Calculations on monoclinic BaV2TeO8 (No. 14) with r2SCAN yield an occupation n_5p per Te atom of 1.7, a mean energy of the filled tellurium 5p states measured from the valence band edge of -4.73 eV, an occupation n_2p per O atom of 4.9 and a mean energy of the filled oxygen 2p states measured from the valence band edge of -2.68 eV.
With r2SCAN, we obtain for orthorhombic La5Ni6Al11 (No. 65) an unscreened Drude ħω_p of 2.30 eV, a smallest principal Drude plasma energy ħω_p of 1.51 eV, a lowest bulk plasmon energy of 13.85 eV, a −Re(ε)/Im(ε) at a wavelength of 633 nm of 0.08, a solar absorptivity of the opaque material of 40 % and a visible light transmittance of a 10 nm film of 19 %.
Calculations on tetragonal Zr2Pt9Ag (No. 123) with r2SCAN yield an imaginary part of the dielectric constant due to interband transitions at 3 eV of 17 and an imaginary part of the dielectric constant due to interband transitions at 5 eV of 8.8.
With r2SCAN, we obtain for orthorhombic CuSbOSe (No. 26) a conduction-band density-of-states effective mass of 0.61 m_e, an effective conduction band density of states (300 K) of 1.2e+19 cm^-3, an energy separation to the next conduction band of 0.12 eV, a m_h* of 1.5 m_e, a hole DOS effective mass of 1.4 m_e and an effective density of states in the valence band at 300 K of 4.1e+19 cm^-3.